DFT results

Na3LuAs2 [C2/m] | PET-OMAD-S (machine-learned potential) | average volume per atom 21.6 Å3/atom
trigonal Ta<sub>2</sub>TiSiC<sub>4</sub> [P3m1, No. 156], (11-20) slab, 8.2 Å film | HISS | mean density of states in a window of roughly ±0.2 eV centred on E<sub>F</sub> 0.216 states/eV per atom
rhombohedral intermetallic Fe<sub>4</sub>Co<sub>3</sub>Ni<sub>9</sub> [R-3m, No. 166], molybdenum substitutional on iron (next to 3 Co and 9 Ni), 25% Mo | r2SCAN-L | mean density of states in a window of roughly ±0.4 eV centred on E<sub>F</sub> 0.774 states/eV per atom | DOS spin polarization near E<sub>F</sub> -37.80 % | net μ<sub>spin</sub> per cell 17.24 Bohr magnetons | largest atomic spin magnetic moment 3.032 Bohr magnetons
trigonal TaPt<sub>2</sub>SSe<sub>5</sub> [P3m1, No. 156] | HSE06+D3(BJ) | mean density of states in a window of roughly ±0.4 eV centred on E<sub>F</sub> 0.192 states/eV per atom
Ge6Si5C [Pm], Al substituting for Si (site 2 of 5), 1 in 10 | HSE | substitution energy E<sub>sub</sub> 0.91 eV
trigonal ZrNbCAs [P-3m1, No. 164], neutral arsenic-on-carbon antisite (next to 6 Nb), 32-atom cell, from the pure elements | r2SCAN+D3(BJ)-ATM | formation enthalpy 1.63 eV
cubic intermetallic RuCu<sub>3</sub>Al<sub>8</sub> [Pm-3m, No. 221], neutral ruthenium-on-aluminum antisite, 24-atom cell, from the pure elements | BEEF-vdW (remark: doubtful: it includes the strain energy of another functional's geometry) | formation enthalpy 0.95 eV
tetragonal lead tin selenide Pb<sub>3</sub>SnSe<sub>4</sub> [I4/mmm, No. 139], (100) slab, 12.1 Å film | HISS | theoretical band gap 1.37 eV
tantalum titanium silicide TaTiSi<sub>2</sub>, (11-20) film, about 7 Å thick ({110} on the underlying cubic axes), with Ge for the outermost Si | GGA-PBEsol | mean density of states in a window of roughly ±0.2 eV centred on E<sub>F</sub> 0.806 states/eV per atom | DOS spin polarization near E<sub>F</sub> 7.40 % | largest atomic spin magnetic moment 0.163 Bohr magnetons
LaCu4P3 [P4/mmm] | LDA | mean density of states in a window of roughly ±0.4 eV centred on E<sub>F</sub> 0.358 states/eV per atom
Ba5TaN4F2 [Cm], S substituting for N (4-fold site), 1 in 12 | GGA-PBEsol (remark: doubtful: it relaxed to a cell whose proportions differ from the given one's by over 8%) | substitution energy E<sub>sub</sub> -0.42 eV
monoclinic Al<sub>5</sub>P<sub>3</sub>As<sub>2</sub> [C2, No. 5], (100) slab, 17.6 Å film | HISS | theoretical lowest direct band-gap energy E<sub>dir</sub> 1.619 eV
1T-SnSe<sub>2</sub> [P-3m1, No. 164], silicon substitutional on selenium, 1 in 18 | LDA | substitution energy E<sub>sub</sub> 1.49 eV
orthorhombic GaAl<sub>4</sub>AsSb<sub>4</sub> [Imm2, No. 44], (100) slab, 4.3 Å film | HSE | theoretical band gap 2.09 eV
orthorhombic intermetallic TiTaPt<sub>2</sub>Al<sub>4</sub> [Pmm2, No. 25] | HSE | mean density of states in a window of roughly ±0.4 eV centred on E<sub>F</sub> 0.457 states/eV per atom
CuIn2AsSe2 [I-4m2], (100) surface, 8.4 Å film | HSE | theoretical band gap 0.81 eV
MgLa2Rh3Ge4 [P-4m2] | vdW-DF2 | mean density of states in a window of roughly ±0.4 eV centred on E<sub>F</sub> 0.641 states/eV per atom
trigonal Mg<sub>2</sub>Al<sub>2</sub>Se<sub>3</sub>Te<sub>2</sub> [P-3m1, No. 164], sheet, 2 layers | r2SCAN+D3(BJ) | effective mass of electrons 0.27 m₀
hexagonal potassium lutetium oxide KLuO<sub>2</sub> [P6<sub>3</sub>/mmc, No. 194], neutral lutetium vacancy, 32-atom cell | LDA (remark: doubtful: the moment doesn't fit the electron count, so bands are partly filled on this k-mesh) | net μ<sub>spin</sub> per cell 2.881 Bohr magnetons | largest atomic spin magnetic moment 0.337 Bohr magnetons
hexagonal nickel germanide Ni<sub>2</sub>Ge [P6<sub>3</sub>/mmc, No. 194], tantalum substitutional on germanium, 1 in 12 | HSE | mean density of states in a window of roughly ±0.4 eV centred on E<sub>F</sub> 0.368 states/eV per atom
SrCuZn2Ga [Imm2], (100) surface, 8.5 Å film | r²SCAN | mean density of states in a window of roughly ±0.2 eV centred on E<sub>F</sub> 0.540 states/eV per atom
tetragonal intermetallic Pd<sub>9</sub>CuIn<sub>2</sub> [P4/mmm, No. 123], neutral copper-on-palladium antisite (site 2 of 4), 24-atom cell, from the pure elements | WC (remark: doubtful: it includes the strain energy of another functional's geometry) | formation enthalpy 0.30 eV
monoclinic intermetallic Ag<sub>3</sub>Cu<sub>2</sub>Al<sub>5</sub> [Cm, No. 8], neutral aluminum vacancy (next to 4 Ag, 6 Al and 2 Cu), 30-atom cell | HSE | mean density of states in a window of roughly ±0.4 eV centred on E<sub>F</sub> 0.201 states/eV per atom
tetragonal Ba<sub>3</sub>NiN<sub>2</sub>O [P4/mmm, No. 123] | PBEsol+U | largest atomic spin magnetic moment 1.186 Bohr magnetons